amorphous HfO2–Lu2O3–La2O3–SiO2 (63.3 mol% HfO2, 19 mol% Lu2O3, 7.6 mol% La2O3, 10.1 mol% SiO2) | r²SCAN+rVV10 (remark: a learned potential made the glass; this method failed its lab check; its conductivities tend to be low) | κAF(100 K): 0.396 W/mK | κAF(150 K): 0.530 W/mK | κAF(200 K): 0.629 W/mK | κAF(250 K): 0.699 W/mK | κAF(400 K): 0.809 W/mK | κAF(500 K): 0.842 W/mK
amorphous Ti74Nb20Bi6 oxide | r²SCAN+rVV10 (remark: a learned potential made the glass; this method failed its lab check; its conductivities tend to be low) | κAF(600 K): 1.23 W/mK